First-principles data

LAK on r²SCAN geometries predicts that an In atom (bonded to 6 O; 3.52 Å from the defect) at interstitial H (charge -1; as H on metal; nearest metals Zn at 1.7 Å, Zn at 1.7 Å, Ga at 2.2 Å, In at 2.8 Å and In at 3.0 Å) in amorphous-phase InGaZnO4 (remark: such values missed their lab check, which had only other elements; a learned potential made the glass; usually not the lowest form at this charge; the sign means little, as η is near 1) has a ¹¹⁵In nuclear quadrupole coupling constant (C_Q) of -107 MHz.